Na2Li2InVO6 (Cm)
functional: PBE+U
remark: doubtful
direction-averaged hole mass m_h (harmonic mean): 8.359 m_e

Hf4ZrC5 (R-3m), W substituting for Hf (site 1 of 2), 25% W
functional: GGA-PBE
electronic density of states near the Fermi level (within about 0.4 eV): 0.216 states/eV per atom

ZnNiS4 (010) surface (P21/c, No. 14), 5.7 Å thick film
functional: DFT-LDA
surface formation energy: 0.58 J/m²

Sn2Pt2S7Se (Cm), sheet, 1 layer
functional: optB88-vdW
remark: doubtful
electron affinity (EA): 4.93 eV

Sb2Se3 (Pnma, No. 62), freestanding sheet, 4-layer
functional: r2SCAN+rVV10
electron affinity (EA): 4.20 eV
measured: Sb2Se3 (Pnma): electron affinity 4.15 eV

ScAuGe (P63mc)
functional: DFT-LDA
remark: doubtful: the average over energy may be far from the value at the Fermi level itself, and can even change the other way
electronic density of states near the Fermi level (within about 0.4 eV): 0.404 states/eV per atom

Al4PAs3 (Pmm2), neutral P-on-As antisite (site 1 of 2), 32-atom cell, from the pure elements
functional: SCAN
remark: doubtful: it includes the strain energy of another functional's geometry
ΔE_f: -0.27 eV

ordered InSe0.75S0.25 (P21, No. 4)
functional: GGA-PBEsol
direction-averaged hole mass m_h (harmonic mean): 0.251 m_e
mixing enthalpy with respect to Pnnm InS and Pnnm InSe: 3.747 meV per atom

Al2GaSb2As (Cm, No. 8), germanium-on-aluminum substitution, 1 of 10 replaced
functional: r²SCAN
lattice parameter along the a axis: 7.368 Å
b: 12.81 Å
unit-cell parameter c: 4.262 Å
average bond length at the dopant site (4 nearest neighbors): 2.649 Å
volume change per atom: 0.936 %

Sc2O3 (0001) surface (P-3m1, No. 164), 11.1 Å thick film
functional: GGA-PBE
electron affinity (EA): 3.05 eV

WMoO4Br4 (Pm)
functional: HSE06@PBE
computed band gap E_g: 2.14 eV

NiPdGe2 (010) surface (Pmc21, No. 26), 18.0 Å thick film
functional: optB88-vdW
remark: doubtful: it includes the strain energy of another functional's geometry
surface formation energy: 1.56 J/m²

CSi3 (11-20) surface (R3m, No. 160), 5.0 Å thick film
functional: GGA-PBEsol
surface formation energy: 1.18 J/m²

AlMnNi2 (P4/mmm, No. 123)
functional: GGA-PBEsol
net magnetization: 1.05 μB per atom

GeSiO4 (I41md)
functional: HSE06@PBE
computed maximum gap around the Fermi energy: 4.993 eV
computed gap between the highest occupied and lowest unoccupied levels: 4.993 eV

Al4CdZnO8 (F-43m, No. 216), neutral cadmium antisite on the aluminum site, 28-atom supercell
functional: revPBE
remark: doubtful
total spin moment per cell: 0.497 Bohr magnetons
largest atomic spin magnetic moment: 0.075 Bohr magnetons

ordered Al0.5Ga0.5N (R-3m, No. 166), neutral aluminum antisite on the gallium site, 28 atoms per supercell, pure elements as reference
functional: GGA-PBE
ΔE_f: -2.47 eV

D024 Pd3Hf (0001) surface, 16.3 Å thick film
functional: r²SCAN
remark: doubtful
electronic density of states near the Fermi level (within about 0.2 eV): 0.143 states/eV per atom

WRuO5 (Amm2, No. 38), nitrogen-on-oxygen substitution (next to 2 W), 20% N doping
functional: r²SCAN
electronic density of states near the Fermi level (within about 0.4 eV): 0.390 states/eV per atom

t-Bi2Pt, indium-on-bismuth substitution (site 2 of 3), 1 of 18 replaced
functional: GGA-PBEsol
ΔE_sub: 0.05 eV

Co2Fe (0001) surface (P-3m1, No. 164), 6.2 Å thick film
functional: DFT-LDA
net magnetization: 2.02 μB per atom

L12 Pt3Mn (111) surface (Pm-3m, No. 221), 8.9 Å thick film
functional: r²SCAN
net magnetization: 1.19 μB per atom

GaInAsSb (R3m, No. 160)
functional: PBEsol+D3
electronic density of states near the Fermi level (within about 0.2 eV): 0.115 states/eV per atom

Sc3LuGd4O12 (P-1, No. 2)
functional: SevenNet-l3i5 (machine-learned potential)
V/N: 13.1 A^3/atom